DFT results

cubic MnO3Sr / r²SCAN (remark: not the ground state) / net spin moment 0.61 μ_B/atom
trigonal CoIr2Si6 (P-3m1), -1% strain applied along the [1-100] axis / GGA-PBE / D(E) averaged from about 0.2 eV below to about 0.2 eV above EF 0.327 states/eV per atom / energy difference ΔE with respect to the unstrained lattice 0.571 meV atom⁻¹ / longitudinal stress in uniaxial tension (+) or compression (−) -1.182 GPa
hexagonal ordered Ba0.5Sr0.5HfS3 (P-6m2) / GGA-PBEsol / volume per atom 23.7 Å³ per atom
monoclinic ordered Zr0.5Ti0.5O2 (Pc) / GGA-PBE (remark: doubtful) / me* 1.83 mₑ